Task: estimate the ωB97M-V//ωB97X-D3(BJ) result for the loss of one Mo atom from Mo(N2) to give N2 in the gas phase (remark: not checked against measurements).
Answer: bond dissociation energy at 0 K -0.02 eV

Q: What does HSE06 (relaxed in HSE06) give for interstitial molecular O2 in low-density amorphous InGaZnO4 (ρ = 5.24 g/cm³) (remark: a learned potential made the glass; not checked against measurements, and a related check on crystals missed)?
A: The standard deviation over sites beside voids of the transition level (0/-2) is 0.18 eV.

Task: estimate the rev-vdW-DF2 result for C–Si bond cleavage in chemisorbed SiC, leaving C and Si adatoms on Mo(110).
Answer: C-Si distance in the transition state (breaking bond) 2.50 Å, magnitude of the transition state's imaginary frequency (rigid slab) 150 cm-1, net Bader charge on the adsorbate in the transition state -1.19 e and zero-point correction to the forward barrier -0.02 eV

Task: estimate the RPBE//rev-vdW-DF2 result for the loss of one H atom from adsorbed CH3C(C)OH to the Ru(0001) surface, leaving CH3C(C)O* and H*.
Answer: activation barrier from the adsorbed reactant 0.57 eV

Q: What does LAK + Boltzmann transport with a constant mean free path give for ScCo2Si2 (space group I4/mmm) (r2SCAN structure) (remark: not checked against measurements)?
A: The transverse orbital magnetoresistance Δρ/ρ (averaged over three axes, with field times mean free path at 100 T nm) is 0.30 %, the transverse orbital magnetoresistance Δρ/ρ (averaged over three axes, with field times mean free path at 1000 T nm) is 13 %, the longitudinal orbital magnetoresistance Δρ/ρ (averaged over three axes, with field times mean free path at 100 T nm) is 0.15 % and the longitudinal orbital magnetoresistance Δρ/ρ (averaged over three axes, with field times mean free path at 1000 T nm) is 8.9 %.

Task: estimate the PBEsol + transition-state theory with r²SCAN vibrations result for the point defect V_Lu in LuSi (space group Cmcm) (remark: the same calculation in r2SCAN missed its lab check on diffusion in compounds).
Answer: log10 of the defect's own diffusion coefficient in cm²/s at 300 °C (along b) -26.1

Task: estimate the binary-encounter-Bethe (BEB) theory on Hartree-Fock orbitals with an ωB97M-V threshold result for gaseous BHEt (name: ethylhydridoboron) (remark: not checked against measurements).
Answer: peak total electron-impact ionization cross section 8.12 Å² and electron energy at the peak of the ionization cross section 70 eV

Q: What does PBEsol on rescaled r²SCAN geometries give for a free-standing wire, 0.95 nm across and running along [110], of TaAs (space group I4_1md) (20 atoms per repeat, as Ta10As10) (remark: not checked against measurements; partly reconstructed from the ideal cut)?
A: The excess energy over the bulk crystal (0 K) is 0.737 eV/atom and the excess energy per nominal surface area (0 K) is 1.64 J/m².